Simulation summary

| formula | case | theory | remark | acceptor level (0/-) below E_c [eV] | acceptor level (0/-) above E_v [eV] |
|---|---|---|---|---|---|
| N on O's site in amorphous InGaZnO4 of low density (4.75 g/cm³) | at an O site originally bonded to Ga at 1.83 Å, Ga at 1.85 Å, Zn at 1.90 Å | DD-PBE0 | a learned potential made the glass; not checked against measurements, and a related check on crystals missed; a single hole may be bound too weakly; one site in one model | 0.84 | 3.30 |